## baddeleyite-type hafnium oxide, (Ti_Hf–In_Hf) defect complex, charge 0, spin 1/2, about C1 symmetry, nucleus: Hf with 7 O at 2.03 to 2.24 Å, 3.94 Å from the atom with the most spin
r²SCAN on HSE06 geometries results
remark: hardly checked against measurements for such a metal; a lower, rearranged state exists; the isotropic part lacks core polarization
isotropic hyperfine coupling constant of ¹⁷⁷Hf: -2.66 MHz
dipolar ¹⁷⁷Hf hyperfine coupling constant T (A∥ = a_iso + 2T): -0.06 MHz

## wurtzite GaN [P63mc], Be on Ga's site next to Ca on Ga's site, charge -1, spin 1/2, about C1 symmetry
HSE results
total beryllium spin population: -0.01 electrons
total calcium spin population: 0.05 electrons
total gallium spin population: -0.01 electrons
total nitrogen spin population: 0.97 electrons

## copper dialuminide [I4/mcm], randomly distributed S_Al substitutional defects, defect-to-lattice-site ratio 6.2:100, corresponding to 9% of the aluminum positions
GGA-PBEsol results
remark: many defects may have changed form on relaxing
density of states at the Fermi level: 0.30 states/(eV atom)

## the reaction cyclo[CH(SiI3)CHCHCHCH]* → cyclo[CH(SiI2)CHCHCHCH]* + I* on Ni/Si-terminated NiSi(010) (axes b < a < c)
rev-vdW-DF2 results
remark: this method missed its lab check
forward activation barrier from the adsorbed reactant: 0.36 eV
Ea,app (from the gas-phase reactant): -2.19 eV

## RuO₄ on I-precovered (4.1 I/nm²) Ru/Si-terminated CsCl-type RuSi(110), slab area 0.97 × 10⁻¹⁴ cm² per cell
rev-vdW-DF2 results
remark: the surface itself rearranges; the layer rearranges into a higher form than its reference, and a lower one may exist
Bader charge on the adsorbate (net): -3.85 e
Δφ on adsorption: 0.53 eV
highest adsorbate normal-mode frequency (harmonic approximation): 614 cm^-1

## low-k organosilicate cluster model Si(CH₃)₂O(SiH₂O) (ring), Si-O bond of Si(CH₃)₂-O, aqueous cleavage by OH⁻, 3 more waters included explicitly, 1 mol dm⁻³ etchant, proceeds directly with no adduct
ωB97M-V/C-PCM//B3LYP-D4 results
remark: this method missed its lab check; the change with temperature is unreliable
log10 of the reaction rate per bond in 1/s from the Eyring equation at 80 °C with 1 M etchant: 5.6

## a-SiO₂ (4.1 OH/nm²), band of the C-H stretch of CH2 bonded to C and N (the 2nd highest in wavenumber of 3 such; one mode per cell) at the reacting site after the step O-H* + SiMe3(NC4H8) → O-SiMe2(NC4H8)* + CH4, computational cell 1.5 nm² in area
r²SCAN+rVV10 results
remark: such values missed their lab check in r2SCAN+rVV10; one small patch, and a learned potential made the glass; the product may have lower forms
harmonic frequency ω: 3015 cm^-1
anharmonicity-corrected wavenumber (Morse model): 2887 cm^-1
harmonic vibrational frequency upon H-to-D isotopic substitution: 2199 cm^-1

## amorphous oxide of In and Ga in the atomic ratio 1:2, O atom (bonded to 1 In and 2 Ga; 2.91 Å from the defect) at an O vacancy (charge 0; the missing O was bonded to 1 In and 3 Ga; nearest metals Ga at 1.6 Å, Ga at 1.7 Å, Ga at 2.3 Å, In at 2.7 Å and Ga at 3.2 Å)
LAK on r²SCAN geometries results
remark: such values missed their lab check; a learned potential made the glass
¹⁷O quadrupole coupling C_Q (eQV_zz/h): 5.39 MHz

## amorphous form of Ga₂O₃, Ga atom (bonded to 4 O; 3.35 Å from the defect) at an O vacancy holding one H (charge -1; as H on metal; the missing O was bonded to 3 Ga; nearest metals Ga at 1.5 Å, Ga at 1.8 Å, Ga at 2.2 Å, Ga at 3.3 Å and Ga at 3.4 Å)
LAK on r²SCAN geometries results
remark: such values missed their lab check; a learned potential made the glass; metals trap two of the electrons
⁷¹Ga C_Q: -20.5 MHz

## ZrF₄ in amorphous form, reaction ZrBr4* → Zr vacancy + ZrBr4(g) at a top Zr atom (originally bonded to 6 F), periodic surface cell, 1.39 nm² in area
ωB97M-V//r²SCAN+rVV10 results
remark: not checked against measurements; a state may be metastable; one site of one small amorphous model
etch product desorption energy: 1.23 eV

## Si(111), with one OH on each top Si atom, band of the bend of OH bonded to Si (4 modes per cell) at the reacting site after the step O-H* + SiMe3(NMe2) → O-SiMe3* + HNMe2, 1.2 nm² cell
r²SCAN+rVV10 results
remark: an idealized termination; the product may have lower forms
contrib. of named motion to band: 80 %

## V_O with added N near the a-Al₂O₃/a-InGaZnO₄ interface, in the amorphous Al₂O₃, 2.0 Å away from interface 2
HSE results
remark: one site in one model; the passivant doesn't stay bonded at the defect; includes a wider rearrangement of the stack; an unsure charge correction; its depth differs with its charge; this method missed its lab check
(+5/+4) charge transition level above the VBM of amorphous InGaZnO₄: 1.05 eV
(+4/+1) charge transition level above the VBM of amorphous InGaZnO₄: 1.58 eV